DFT results

DFT-HSE06 gives interstitial W in zinc-blende GaAs in F-43m (charge +2, spin 1, about C3v symmetry, nucleus: W with 4 Ga at 2.56 to 2.69 Å and 6 As at 2.78 to 2.85 Å, part of the defect and with the most spin) (remark: transition-metal guests' couplings missed their lab check; much of the isotropic part may be the PAW potential's error; the PAW potential made test molecules' isotropic parts too large; the orbital term is left out, and may be large; the isotropic part lacks core polarization; in a test radical the isotropic part was over 25% off the all-electron value) an A<sub>iso</sub>(¹⁸³W) of -68.2 MHz.